DFT results

w-AlN, Sc<sub>Al</sub>-Va<sub>Al</sub> pair, total spin moment of 3 μB in the 0 charge state and 2 μB in the -1 charge state
functional: HSE06 + one-dimensional multiphonon theory
remark: the spin is unsure; other routes probably dominate; depends on where the coupling is taken; such values missed their lab check badly, and real capture can be far faster
direct multiphonon hole capture cross-section at 300 K, charge state -1: 2.8e-18 cm²
direct multiphonon hole capture cross-section at 150 K, charge state -1: 3.3e-18 cm²
direct multiphonon hole capture cross-section at 450 K, charge state -1: 3.9e-18 cm²
nonradiative hole capture coefficient at 300 K, direct multiphonon emission, for a centre initially in charge state -1: 2.6e-11 cm³/s
E<sub>a</sub>(σ<sub>p</sub>) near 300 K, q = -1 before capture: 0.01 eV

monoclinic Ga<sub>2</sub>O<sub>3</sub>, Va<sub>Ga</sub>-H<sub>i</sub> pair, gallium site having 4 oxygen neighbours, mean distance 1.84 Å, excess of spin-up over spin-down worth 1 μB at charge +1 and 2 μB at charge 0, charge +1 relaxed to a metastable form
functional: DD-r2SCAN + one-dimensional multiphonon theory with HSE06 coupling
remark: may be a broken-symmetry spin state; one charge is never the lowest (negative U); the spin is unsure; the carrier's state changes on the way, so the curve is extrapolated; from an extrapolated curve; other routes probably dominate; such values missed their lab check badly, and real capture can be far faster
direct multiphonon electron capture cross-section at 300 K, charge state +1: 2.2e-24 cm²

wurtzite GaN (space group P6<sub>3</sub>mc), Li<sub>Ga</sub>-S<sub>N</sub> pair, total spin moment of 2 μB in the +1 charge state and 1 μB in the 0 charge state
functional: HSE06 + one-dimensional multiphonon theory
remark: from an extrapolated curve; such values missed their lab check badly, and real capture can be far faster
direct multiphonon hole capture cross-section at 300 K, charge state 0: 1e-14 cm²
direct multiphonon hole capture cross-section at 150 K, charge state 0: 1.5e-14 cm²
direct multiphonon hole capture cross-section at 450 K, charge state 0: 8.2e-15 cm²
nonradiative hole capture coefficient at 300 K, direct multiphonon emission, for a centre initially in charge state 0: 1e-07 cm³/s
E<sub>a</sub>(σ<sub>p</sub>) near 300 K, q = 0 before capture: -0.01 eV

diamond-cubic Ge (space group Fd-3m), Al on Ge's site next to Al on Ge's site, net spin 1 μB at charge -1 and 0 μB at charge -2
functional: HSE06 + one-dimensional multiphonon theory
remark: the pair isn't bound at some charges; such values missed their lab check badly, and real capture can be far faster
direct multiphonon electron capture cross-section at 300 K, charge state -1: 3.6e-18 cm²
direct multiphonon electron capture cross-section at 150 K, charge state -1: 2.3e-19 cm²
direct multiphonon electron capture cross-section at 450 K, charge state -1: 1.2e-17 cm²
direct multiphonon electron capture coefficient at 300 K for the defect in charge state -1: 9.1e-11 cm³/s
thermal activation energy of σ<sub>n</sub> near 300 K, electron capture at q = -1: 0.09 eV

zinc blende GaAs (space group F-43m), point defect O<sub>As</sub>, total spin moment of 1 μB in the 0 charge state and 0 μB in the -1 charge state
functional: HSE06 + one-dimensional multiphonon theory
remark: one charge is never the lowest (negative U); one vibration describes it poorly; from an extrapolated curve; such values missed their lab check badly, and real capture can be far faster
direct multiphonon hole capture cross-section at 300 K, charge state -1: 4e-14 cm²
direct multiphonon hole capture cross-section at 150 K, charge state -1: 1e-13 cm²
direct multiphonon hole capture cross-section at 450 K, charge state -1: 2.2e-14 cm²
nonradiative hole capture coefficient at 300 K, direct multiphonon emission, for a centre initially in charge state -1: 6.1e-07 cm³/s
E<sub>a</sub>(σ<sub>p</sub>) near 300 K, q = -1 before capture: -0.04 eV

ceria (CeO2) (space group Fm-3m), Sc on Ce's site, net spin 1 μB at charge 0 and 0 μB at charge -1
functional: r2SCAN + one-dimensional multiphonon theory with HSE06 coupling
remark: such values missed their lab check badly, and real capture can be far faster
direct multiphonon electron capture cross-section at 300 K, charge state 0: 7.2e-19 cm²

Si<sub>2</sub>N<sub>2</sub>O (space group Cmc2<sub>1</sub>), vanadium on the silicon site, total spin moment of 2 μB in the -1 charge state and 3 μB in the -2 charge state
functional: DD-r2SCAN + one-dimensional multiphonon theory with HSE06 coupling
remark: such values missed their lab check badly, and real capture can be far faster
direct multiphonon electron capture cross-section at 300 K, charge state -1: 2e-19 cm²

A-La<sub>2</sub>O<sub>3</sub>, point defect Cu<sub>La</sub>, total spin moment of 1 μB in the -1 charge state and 0 μB in the -2 charge state
functional: DD-r2SCAN + one-dimensional multiphonon theory with HSE06 coupling
remark: it has rearranged away from the named sites; one vibration describes it poorly; such values missed their lab check badly, and real capture can be far faster
direct multiphonon electron capture cross-section at 300 K, charge state -1: 6.4e-19 cm²

alpha-quartz GeO<sub>2</sub>, point defect N<sub>O</sub>, total spin moment of 2 μB in the +1 charge state and 1 μB in the 0 charge state
functional: DD-r2SCAN + one-dimensional multiphonon theory with HSE06 coupling
remark: the same atoms are lower as another defect; from an extrapolated curve; such values missed their lab check badly, and real capture can be far faster
direct multiphonon hole capture cross-section at 300 K, charge state 0: 6.9e-18 cm²

ZrHfO<sub>4</sub> (space group Pc), point defect Rh<sub>Hf</sub>, overall spin moment 1 μB when the defect charge is -2, 0 μB when it is -3, metastable arrangement when it is -2
functional: r2SCAN + one-dimensional multiphonon theory with HSE06 coupling
remark: the host also self-traps holes; from an extrapolated curve; other routes probably dominate; such values missed their lab check badly, and real capture can be far faster
direct multiphonon hole capture cross-section at 300 K, charge state -3: 4.9e-20 cm²

3C-SiC (space group F-43m), point defect F<sub>C</sub>, total spin moment of 0 μB in the +3 charge state and 1 μB in the +2 charge state
functional: r2SCAN + one-dimensional multiphonon theory with HSE06 coupling
remark: other routes probably dominate; the repulsion is overstated; such values missed their lab check badly, and real capture can be far faster
direct multiphonon hole capture cross-section at 300 K, charge state +2: 1.6e-22 cm²

rhombohedral perovskite AlLaO<sub>3</sub>, vanadium on the aluminum site, total spin moment of 1 μB in the +1 charge state and 2 μB in the 0 charge state
functional: r2SCAN + one-dimensional multiphonon theory with HSE06 coupling
remark: the carrier changes its orbital on the way; depends on where the coupling is taken; such values missed their lab check badly, and real capture can be far faster
direct multiphonon hole capture cross-section at 300 K, charge state 0: 1.1e-20 cm²